DFT results

Task: estimate the RPBE ΔSCF on r2SCAN+rVV10 geometries result for a surface Ru atom (bonded to 6 Al and 4 Ru, and to C of the adsorbate; 0.1 Å above the adsorbate-free surface's top heavy atom; Ru-Al 2.54 to 2.64 Å, Ru-Ru 2.92 to 3.11 Å, Ru-adsorbate C 2.29 Å) beside reacted W(CO)6 (split into C4O4W (on Al and Ru) and 2 × CO (on Ru)) on pristine RuAl (110) facet (adsorbate coverage of 1.00 per nm²) (remark: its lab check passed, but had no case like this; other products may be lower).
Answer: Ru 3d5/2 CLS relative to the substrate component -0.08 eV